ordered InAs0.5Sb0.5 (space group P-4m2), -2.25% (100) biaxial strain; DFT (PBE); energy relative to the unstrained cell 8.810 meV/atom; mean in-plane stress, positive in tension -1.943 GPa
ordered In0.5Ga0.5AlSe3 (space group Cm), -1.2% (001) biaxial strain; PET-MAD-S 1.6+D3(BJ) (machine-learned potential); energy relative to the unstrained cell 2.055 meV/atom; mean in-plane stress, positive in tension -1.023 GPa
rock-salt PbS, -1% (001) biaxial strain; DFT-LDA; energy relative to the unstrained cell 2.752 meV/atom; mean in-plane stress, positive in tension -1.863 GPa
ordered Cd0.5Hg0.5Te (space group P3m1), +5.4% shear, axes [11-20] and [1-100]; Stillinger-Weber (force field); energy relative to the unstrained cell 5.321 meV/atom; shear stress 0.940 GPa
WReS4, free-standing 2D crystal, uniaxial strain εyy = +2%, y in-plane and ⊥ shortest lattice vector; SevenNet-0 (machine-learned potential); energy relative to the unstrained cell 2.435 meV/atom; uniaxial stress, positive in tension 1.338 N/m
hexagonal ZnSe, -2% (0001) biaxial strain; DFT (PBE); energy relative to the unstrained cell 7.763 meV/atom; mean in-plane stress, positive in tension -2.557 GPa
GaAs, (110) biaxial strain, ε∥ = +1.5%, ε⊥ = 0; DFT (PBE); energy relative to the unstrained cell 4.394 meV/atom; mean in-plane stress, positive in tension 2.049 GPa
Ga8Se7S (space group P3m1), -3.6% biaxial strain in the (0001) plane; SevenNet-0+D3(BJ) (machine-learned potential); energy relative to the unstrained cell 20.81 meV/atom; mean in-plane stress, positive in tension -4.117 GPa
Fe3GeS4O (space group P-6m2), -1.2% (0001) biaxial strain; MACE-MPA-0 (machine-learned potential); energy relative to the unstrained cell 2.166 meV/atom; mean in-plane stress, positive in tension -1.657 GPa
ordered W0.5Mo0.5S2, free-standing 2D crystal, strained +1.5% along both in-plane axes; Stillinger-Weber (force field); energy relative to the unstrained cell 5.516 meV/atom; mean in-plane stress, positive in tension 2.015 N/m
beta-MnO2 (space group P4_2/mnm), (001) biaxial strain, ε∥ = +2.4%, ε⊥ = 0; PW91 (remark: doubtful: it includes the strain energy of another functional's geometry); energy relative to the unstrained cell -9.512 meV/atom
LiInO2 (space group R-3m), uniaxial strain ε = -0.75% along [0001]; DFT (PBEsol); energy relative to the unstrained cell 0.351 meV/atom; uniaxial stress, positive in tension -0.998 GPa